First-principles data

- beta-MoGe2 [I4/mmm], Be substituting for Ge, 1 in 18: PET-OMat-S (machine-learned potential) energy of substitution 0.49 eV
- ordered In0.4Ga0.6N [I-4m2], substitutional As impurity at the N site (As_N) (site 2 of 3), substitution level 1/25: r²SCAN+rVV10 energy of substitution 2.07 eV
- titanium trisulfide [P21/m], substitutional Pd impurity at the Ti site (Pd_Ti), substitution level 1/8: LDA (remark: doubtful: it includes the strain energy of another functional's geometry) energy of substitution 4.54 eV
- intermetallic MgTaRuIr [F-43m], substitutional Al impurity at the Mg site (Al_Mg), substitution level 1/8: r²SCAN+D3(BJ)+SOC (remark: doubtful) energy of substitution -0.71 eV
- Al6P5Sb [P3m1], substitutional Si impurity at the P site (Si_P) (site 5 of 5), substitution level 1/15: WC (remark: doubtful: it includes the strain energy of another functional's geometry) energy of substitution 1.74 eV
- intermetallic Mo3Al8 [C2/m], substitutional Ag impurity at the Al site (Ag_Al) (site 4 of 4), substitution level 1/24: optB88-vdW (remark: doubtful: it includes the strain energy of another functional's geometry) energy of substitution 2.08 eV
- MgAl2O4 spinel [Fd-3m], Ti substituting for Al, 1 in 16: PET-OMat-S+D3(BJ) (machine-learned potential) energy of substitution 0.96 eV
- BeZn4S5 [I-4m2, No. 119], substitutional B on the Zn site (site 2 of 2), 1-in-20 replacement: r²SCAN+D3(BJ)-ATM (remark: doubtful: it includes the strain energy of another functional's geometry) energy of substitution 4.03 eV